First-principles data

Task: estimate the HSE06 result for Re on Ga's site in Ga3AlP4 in P-43m (an ordered alloy) (remark: a charge may not be stable).
Answer: most positive stable charge state 2 e

Q: What does HSE06 give for Ir on the Mg site in MgZn3Se4 in P-43m, #215 (ordered phase of the alloy) (remark: a charge may not be stable)?
A: The most positive stable charge state is 2 e.

Q: What does HSE06 give for vanadium (V, which isn't a vacancy) on Al's site in CuAu-ordered GaAlAs2 in P-4m2 (an ordered alloy) (remark: this method missed its lab check)?
A: The most positive stable charge state is 0.00 e and the lowest stable net charge is -1 e.

Q: What does DD-RSH-CAM give for Pt on C's site in Si2CN4 in Aea2 (remark: the carriers may be the host's own; a charge may not be stable)?
A: The most positive stable charge state is 2 e and the lowest stable net charge is -4 e.

Task: estimate the DD-RSH-CAM result for Mn on the Sr site in tausonite (strontium titanium trioxide) (remark: the carriers may be the host's own; a charge may not be stable; a further charge may be stable; this method missed its lab check).
Answer: most positive stable charge state 3 e

Q: What does DD-RSH-CAM give for Pd on the Ta site in ferroelectric lithium metatantalate in R3c, #161 (remark: a further charge may be stable; the carriers may be the host's own; a charge may not be stable)?
A: The most positive stable charge state is 3 e.

Task: estimate the DD-RSH-CAM result for Er on the B site in c-boron monophosphide.
Answer: most positive stable charge state 1 e and lowest stable net charge 0.00 e

Q: What does r2SCAN+rVV10 with HSE06 band edges give for I on Se's site in monoclinic As2Se3 in P21/c (on the 4e site with 2 As neighbours at a mean 2.43 Å) (remark: a further charge may be stable; this method missed its lab check)?
A: The most positive stable charge state is 1 e and the lowest stable net charge is 0.00 e.

Q: What does r2SCAN with HSE06 band edges give for Ag on the Al site in InAlP2 in P-4m2, #115 (remark: a charge may not be stable)?
A: The most positive stable charge state is 1 e.

Task: estimate the DD-RSH-CAM result for Ni on the Al site in GaAlSb2 in P-4m2, #115 (ordered phase of the alloy) (remark: a further charge may be stable; this method missed its lab check).
Answer: most positive stable charge state 0.00 e and lowest stable net charge -1 e

Task: estimate the HSE06 result for interstitial Al inside the layer in free-standing monolayer 2H-MoSe2 (remark: its charges may be different centres).
Answer: maximum stable charge state 1 e and lower end of the range of stable charges -1 e

Q: What does HSE06 give for an adatom of Mo on free-standing monolayer MoSi2N4?
A: The maximum stable charge state is 1 e and the lower end of the range of stable charges is 0.00 e.

Q: What does HSE06 give for Ag on Zn's site in MgZnO2 in Pmc21 (an ordered alloy)?
A: The most positive stable charge state is 1 e and the lowest stable net charge is -1 e.

Q: What does DD-RSH-CAM give for an interstitial Ar atom in rutile germanium(IV) oxide (remark: the carriers may be the host's own; a lower state may be missing; the guest may have taken a host atom's site; this method missed its lab check)?
A: The most positive stable charge state is 2 e.

Q: What does DD-RSH-CAM give for Ge on the As site in InAl3As4 in P-43m, #215 (ordered phase of the alloy) (remark: a charge may not be stable; this method missed its lab check)?
A: The most positive stable charge state is 1 e.

Q: What does DD-RSH-CAM give for Pb on the Zn site in Zn4SeS3 in P-43m, #215 (ordered phase of the alloy)?
A: The most positive stable charge state is 2 e and the lowest stable net charge is 0.00 e.